Computed values

## hydroxylated (1̄11) face of monoclinic-phase HfO₂ bearing 2.3 terminal and 2.3 bridging OH groups per square nanometer, surface O atom (bonded to 3 Hf, and to Hf of the adsorbate; 1.1 Å below the adsorbate-free surface's top heavy atom) beside the adsorbed product of the step O-H* + HfCp(NMe2)3 → O-Hf(C5H5)(NMe2)2* + HNMe2, coverage 0.76 per nm²
r²SCAN+rVV10 results
remark: the product may have lower forms
minimum O–Hf bond length: 2.21 angstrom
maximum O–Hf bond length: 2.30 angstrom
d(O–Hf_ads): 2.20 angstrom